| formula | symmetry | system | method | remark | result |
|---|---|---|---|---|---|
| low quartz (SiO₂) | - | substitutional Hf on the Si site paired with Na at an interstitial site, total magnetic moment 1 μB for q = 0 and 0 μB for q = -1 | DFT-r2SCAN | one charge is never the lowest (negative U); one vibration describes it poorly; such values missed their lab check | Huang–Rhys factor in charge state 0, starting from the geometry of charge state -1 72; effective phonon energy at charge 0, 0/-1 configuration coordinate 36 meV; effective phonon energy at charge -1, 0/-1 configuration coordinate 31 meV; free-to-bound emission linewidth at 0 K (hole capture in charge state -1) 0.51 eV |
| α-Al₂O₃ | R3̄c | substitutional N on the O site, total magnetic moment 0 μB for q = +1 and 1 μB for q = 0 | DFT-HSE06 | the spin is unsure; a lower electronic state was found; one vibration describes it poorly; such values missed their lab check | Huang–Rhys factor in charge state +1, starting from the geometry of charge state 0 25; effective phonon energy at charge +1, +1/0 configuration coordinate 69 meV; Huang–Rhys factor in charge state 0, starting from the geometry of charge state +1 92; effective phonon energy at charge 0, +1/0 configuration coordinate 53 meV; 0 K emission peak width (FWHM) for capture of a CBM electron by the +1 charge state 1.27 eV |
| monoclinic ZrO2 | P21/c | interstitial Zr, net spin 0 μB at charge 0 and 1 μB at charge -1, in a metastable form at charge 0 | DFT-HSE06 | one vibration describes it poorly; from an extrapolated curve; such values missed their lab check | Huang–Rhys factor in charge state -1, starting from the geometry of charge state 0 43 |
| m-HfO₂ | - | substitutional Ba on the Hf site paired with an O vacancy, 3-fold Hf-coordinated O site, mean distance 2.08 Å, total magnetic moment 0 μB for q = +2 and 1 μB for q = +1 | DFT-r2SCAN | one charge is never the lowest (negative U); one vibration describes it poorly; from an extrapolated curve; such values missed their lab check | Huang–Rhys factor in charge state +2, starting from the geometry of charge state +1 65; Huang–Rhys factor in charge state +1, starting from the geometry of charge state +2 150 |
| zinc-blende GaAs | F-43m | Zn on Ga's site next to a vacancy of As, net spin 1 μB at charge -1 and 0 μB at charge -2 | HISS | one charge is never the lowest (negative U); one vibration describes it poorly; such values missed their lab check | Huang–Rhys factor in charge state -1, starting from the geometry of charge state -2 55; effective phonon energy at charge -1, -1/-2 configuration coordinate 11 meV; Huang–Rhys factor in charge state -2, starting from the geometry of charge state -1 41; effective phonon energy at charge -2, -1/-2 configuration coordinate 14 meV; free-to-bound emission linewidth at 0 K (hole capture in charge state -2) 0.13 eV |
| bixbyite In₂O₃ | - | substitutional Mg on the In site paired with an In vacancy, on In bonded to 6 O at 2.18 Å on average and In bonded to 6 O at 2.19 Å on average, magnetization 0 μB per cell at charge -2 and 1 μB per cell at charge -3, not the lowest-energy form at charge -2 | DFT-HSE06 | one charge is never the lowest (negative U); a lower electronic state was found; the pair isn't bound at some charges; one vibration describes it poorly; such values missed their lab check | Huang–Rhys factor in charge state -2, starting from the geometry of charge state -3 44; effective phonon energy at charge -2, -2/-3 configuration coordinate 56 meV; effective phonon energy at charge -3, -2/-3 configuration coordinate 33 meV |